Simulation summary

According to r2SCAN+U, Mg4VO5 (space group R-3m) (temperature: 300) (remark: without scattering by spins) has a phonon thermal conductivity κ_ph in the direction where it is highest, from the Boltzmann equation with r2SCAN+U at room temperature of 31.24 W m⁻¹ K⁻¹, an orientation-averaged κ_ph at room temperature with all elements monoisotopic (Boltzmann transport, r2SCAN with a Hubbard U correction) of 29.87 W m⁻¹ K⁻¹, a κ_ph,a (300 K, r2SCAN+U BTE) of 31.24 W m⁻¹ K⁻¹, a lattice contribution to the thermal conductivity along b at room temperature (Peierls–Boltzmann equation, r2SCAN with a Hubbard U correction) of 31.24 W m⁻¹ K⁻¹ and a c-axis lattice thermal conductivity at room temperature from the Boltzmann transport equation with r2SCAN+U of 19.59 W m⁻¹ K⁻¹.

According to r2SCAN+U, Cu5As3O12 (space group No. 15) (temperature: 300) (remark: without scattering by spins) has a phonon thermal conductivity κ_ph in the direction where it is highest, from the Boltzmann equation with r2SCAN+U at room temperature of 3.00 W m⁻¹ K⁻¹, an orientation-averaged κ_ph at room temperature with all elements monoisotopic (Boltzmann transport, r2SCAN with a Hubbard U correction) of 2.03 W m⁻¹ K⁻¹, a κ_ph,a (300 K, r2SCAN+U BTE) of 2.43 W m⁻¹ K⁻¹, a lattice contribution to the thermal conductivity along b at room temperature (Peierls–Boltzmann equation, r2SCAN with a Hubbard U correction) of 2.15 W m⁻¹ K⁻¹ and a c-axis lattice thermal conductivity at room temperature from the Boltzmann transport equation with r2SCAN+U of 0.95 W m⁻¹ K⁻¹.